Simulation summary

C10H16N2O3Te4 in #15 | r2SCAN+D3(BJ) (remark: without LO-TO splitting) | ω_max(Γ) 3298 1/cm
C8H32B6CrO2 in #14, 6 GPa | rVV10 (remark: not the ground state; without LO-TO splitting) | ω_max(Γ) 3118 1/cm
AlZn2Y in #194 | PET-MAD-S 1.6 (machine-learned potential) (remark: without LO-TO splitting) | ω_max(Γ) 294 1/cm
SnIrMnTi in #216 | BLYP (remark: without LO-TO splitting) | ω_max(Γ) 209 1/cm
BiMgTlI6 in #149 | MACE-MPA-0 (machine-learned potential) (remark: without LO-TO splitting) | ω_max(Γ) 188 1/cm
HSbSe2 in #12 | rev-vdW-DF2 (remark: without LO-TO splitting) | ω_max(Γ) 2189 1/cm
WVPd4 in P4/mmm | PET-OMat-S (machine-learned potential) (remark: without LO-TO splitting) | ω_max(Γ) 256 1/cm
C14H30Cl2N4O8 in #1 | PET-MAD-S 1.6+D3(BJ) (machine-learned potential) (remark: doubtful: the cell isn't fully relaxed; without LO-TO splitting) | ω_max(Γ) 3454 1/cm
Al2Sr6O in #225 | HSE06 (remark: without LO-TO splitting) | ω_max(Γ) 264 1/cm
Cs6RbKHg4P4 in Cm | PET-OMAD-S (machine-learned potential) (remark: doubtful: it relaxed to a cell whose proportions differ from the given one's by over 8%; without LO-TO splitting) | ω_max(Γ) 348 1/cm
HgPb4SeTe4 in #107 | PET-OMAD-S (machine-learned potential) (remark: without LO-TO splitting) | ω_max(Γ) 115 1/cm
Ir7Ru in #225 | PET-OMat-S (machine-learned potential) (remark: without LO-TO splitting) | ω_max(Γ) 194 1/cm